Calculated properties

formula & case & functional & remark & result \\
\hline
Ru (0001), bare & RuO4 adsorbed on a full inhibitor layer of HCOOH (bound by HCOOH → CHO2* + ½ H2; 7.6 per nm²), less one molecule per cell,, in-plane cell area 1.57 nm² & transition-state theory on rev-vdW-DF2//r2SCAN+rVV10 & not checked against measurements; the inhibitors move aside, over an unknown barrier; with estimated vibrations & Arrhenius desorption activation energy of the intact molecule at 250 °C 2.11 eV; lg(k_des/s⁻¹), molecular desorption, T = 150 °C -7.4; lg(k_des/s⁻¹), molecular desorption, T = 250 °C -2.6; lg(k_des/s⁻¹), molecular desorption, T = 350 °C 0.7 \\
amorphous SiO2 film surface with an areal OH density of 4.1/nm² & diethylzinc adsorbed on a full inhibitor layer of (dimethylamino)trimethylsilane (bound by SiMe3(NMe2) + H* → SiC3H9* + C2H7N; 2.8 per nm²), less one molecule per cell,, in-plane cell area 1.45 nm² & transition-state theory on rev-vdW-DF2//r2SCAN+rVV10 & not checked against measurements; one patch of a glass that a learned potential made; the slab has a lower form; with estimated vibrations & Arrhenius desorption activation energy of the intact molecule at 250 °C 0.51 eV; lg(k_des/s⁻¹), molecular desorption, T = 150 °C 10.9; lg(k_des/s⁻¹), molecular desorption, T = 250 °C 12.1; lg(k_des/s⁻¹), molecular desorption, T = 350 °C 12.9 \\
amorphous Si3N4 with 4.3 NH2 and 4.3 NH per nm² & ZrCl4 adsorbed, 1.16 nm² cell & transition-state theory on rev-vdW-DF2//r2SCAN+rVV10 & not checked against measurements; one patch of a glass that a learned potential made; the slab has a lower form & Arrhenius desorption activation energy of the intact molecule at 250 °C 1.74 eV; lg(k_des/s⁻¹), molecular desorption, T = 150 °C -3.0; lg(k_des/s⁻¹), molecular desorption, T = 250 °C 1.0; lg(k_des/s⁻¹), molecular desorption, T = 350 °C 3.7; lg(k_des/s⁻¹), molecular desorption, T = 450 °C 5.6 \\
W (110), bare & bis(ethylcyclopentadienyl)ruthenium adsorbed on a full inhibitor layer of butanal (bound by butanal → C4H7O* + ½ H2; 4.0 per nm²), in-plane cell area 1.48 nm² & transition-state theory on optB88-vdW//r2SCAN+rVV10 & not checked against measurements; with estimated vibrations & Arrhenius desorption activation energy of the intact molecule at 250 °C 0.77 eV; lg(k_des/s⁻¹), molecular desorption, T = 150 °C 9.1; lg(k_des/s⁻¹), molecular desorption, T = 250 °C 10.8; lg(k_des/s⁻¹), molecular desorption, T = 350 °C 12.0 \\
amorphous Al2O3 film surface with an areal OH density of 7.2/nm² & MoCl5 adsorbed on a full inhibitor layer of butyltrihydroxysilane (bound by Si(nBu)(OH)3 + OH* → SiC4H11O3* + H2O; 3.6 per nm²), less one molecule per cell,, in-plane cell area 1.11 nm² & transition-state theory on r2SCAN+rVV10 & not checked against measurements; one patch of a glass that a learned potential made; the reference layer relaxed to a lower form; the slab has a lower form; with estimated vibrations & Arrhenius desorption activation energy of the intact molecule at 400 °C 1.24 eV; log10 of the pre-exponential for desorption of the adsorbed molecule without reaction, in s⁻¹, at 400 °C 17.1; lg(k_des/s⁻¹), molecular desorption, T = 250 °C 5.1; lg(k_des/s⁻¹), molecular desorption, T = 400 °C 7.8; lg(k_des/s⁻¹), molecular desorption, T = 550 °C 9.5 \\
TiN (100), bare & HfCl4 adsorbed on a full inhibitor layer of ethanol (bound by EtOH → C2H5O* + ½ H2; 6.7 per nm²), less one molecule per cell,, in-plane cell area 1.78 nm² & transition-state theory on r2SCAN+rVV10 & not checked against measurements; it binds more strongly between the inhibitors; with estimated vibrations & Arrhenius desorption activation energy of the intact molecule at 250 °C 0.42 eV; log10 of the pre-exponential for desorption of the adsorbed molecule without reaction, in s⁻¹, at 250 °C 16.5; lg(k_des/s⁻¹), molecular desorption, T = 150 °C 11.4; lg(k_des/s⁻¹), molecular desorption, T = 250 °C 12.4; lg(k_des/s⁻¹), molecular desorption, T = 350 °C 13.0 \\
OH-terminated monoclinic HfO2(-111) (2.3 terminal and 2.3 bridging OH nm⁻²) & (dimethylamino)trimethylsilane adsorbed, in-plane cell area 1.31 nm² & transition-state theory on r2SCAN+rVV10 & not checked against measurements & Arrhenius desorption activation energy of the intact molecule at 250 °C 1.11 eV; log10 of the pre-exponential for desorption of the adsorbed molecule without reaction, in s⁻¹, at 250 °C 19.9; lg(k_des/s⁻¹), molecular desorption, T = 150 °C 6.7; lg(k_des/s⁻¹), molecular desorption, T = 250 °C 9.2; lg(k_des/s⁻¹), molecular desorption, T = 350 °C 10.9; lg(k_des/s⁻¹), molecular desorption, T = 450 °C 12.1 \\